Computed values

## GeSe, nanosheet
HSE results
EA: 3.26 eV

## hafnium selenide (HfSe₂), nanosheet
HSE results
EA: 4.77 eV

## MoSSe, nanosheet, strained +6% along both in-plane axes
GGA-PBEsol results
remark: doubtful
EA: 4.64 eV

## NbReS4, sheet
GGA-PBEsol results
EA: 4.39 eV

## SnPt4Se10, sheet, +1% biaxial strain in its plane
GGA-PBE results
EA: 4.37 eV

## YCl3, sheet, +1.5% biaxial strain in its plane
HSE06@PBE results
EA: 2.60 eV

## InGaTe2, sheet
PBE0@PBE results
remark: doubtful
EA: 3.39 eV

## GeSb₂Te₄, nanosheet
r²SCAN results
remark: doubtful
EA: 4.13 eV

## GeBi2Te4, sheet, +1.5% biaxial strain in its plane
HSE results
remark: doubtful
EA: 5.21 eV

## BrNZr, nanosheet
HSE results
EA: 4.27 eV

## BiSbSeTe₂, nanosheet
GGA-PBE results
remark: doubtful
EA: 4.32 eV

## ordered Sn₀.₅Ge₀.₅O₂, nanosheet, uniaxially strained by +1.6% along a shortest lattice vector, transverse dimensions unchanged
HSE results
EA: 5.16 eV

## HfSTe, nanosheet, strained -0.5% along both in-plane axes
r²SCAN results
EA: 4.63 eV

## In2TaNbP4I4, sheet
r²SCAN results
remark: doubtful
EA: 5.25 eV

## BiS₃Sb, nanosheet
LDA results
remark: doubtful
EA: 5.42 eV

## tin zirconium sulfide (Sn₂ZrS₆), nanosheet
HSE results
EA: 5.70 eV

## GeSSe, nanosheet, constrained to the SnSSe lattice
rev-vdW-DF2 results
remark: doubtful
EA: 6.62 eV

## zirconium selenide (ZrSe₂), nanosheet, uniaxially strained by +2.4% along a shortest lattice vector, transverse dimensions unchanged
PBE0@PBE results
EA: 4.36 eV

## Bi2InSb3S9, sheet
PBE+D3(BJ) results
remark: doubtful
EA: 4.80 eV

## CdSnI4, sheet, on the lattice of PbSnI4
GGA-PBE results
EA: 4.10 eV

## hafnium sulfide (HfS₂), nanosheet
HSE results
EA: 4.87 eV

## indium sulfide (InS), nanosheet
GGA-PBE results
EA: 4.65 eV

## lead oxide (PbO), nanosheet, uniaxially strained by +2% along a shortest lattice vector, transverse dimensions unchanged
GGA-PBE results
EA: 2.09 eV

## MoTe2, sheet
HSE results
EA: 3.46 eV